{"compound": "Co at the Σ5 (210)[001] symmetric tilt grain boundary in fcc Ir", "system": "substituting for Ir 2.8 Å from the boundary plane, one solute atom per 0.83 nm²", "method": "DFT-r2SCAN", "remark": "this method missed its lab check", "segregation energy relative to a substitutional site in bulk Ir (negative = favorable segregation) [eV]": -0.06}